First-principles data

compound & system & method & remark & CQ(⁷³Ge) [MHz] \\
\hline
quartz-type GeO2 & B-for-Ge substitution, charge 0, spin 1/2, about C1 symmetry, nucleus: Ge with 4 O at 1.73 to 1.78 Å, 1.78 Å from the atom with the most spin & PBEsol on HSE06 geometries & the sign means little, as η is near 1 & 4.42 \\